r2SCAN molecular dynamics run on bare W(100) surface, one impact of a neutral 25 eV He atom, incident along the normal, on a line that passes 1.29 Å from W at the top and 1.64 Å from W at the top, slab at 0 K, depths below the host's highest atom, negative above it (remark: one trajectory, not a mean) finished: distance from the projectile to its nearest atom (at 0.4 fs) = 3.52 Å, distance from the projectile to its nearest atom (at 2.3 fs) = 2.92 Å, distance from the projectile to its nearest atom (at 4.1 fs) = 2.36 Å, distance from the projectile to its nearest atom (at 6 fs) = 1.85 Å, distance from the projectile to its nearest atom (at 8 fs) = 1.46 Å, distance from the projectile to its nearest atom (at 10.2 fs) = 1.39 Å
r2SCAN molecular dynamics run on graphite (0001), one impact of a neutral 42 eV Ar atom, incident along the normal, on a line that passes 0.70 Å from C at the top and 0.72 Å from C at the top, slab at 0 K, depths below the host's highest atom, negative above it (remark: one trajectory, not a mean) finished: distance from the projectile to its nearest atom (at 0.9 fs) = 3.39 Å, distance from the projectile to its nearest atom (at 5.5 fs) = 2.76 Å, distance from the projectile to its nearest atom (at 10.1 fs) = 2.15 Å, distance from the projectile to its nearest atom (at 15.1 fs) = 1.65 Å, distance from the projectile to its nearest atom (at 18.7 fs) = 1.50 Å, distance from the projectile to its nearest atom (at 23.3 fs) = 1.58 Å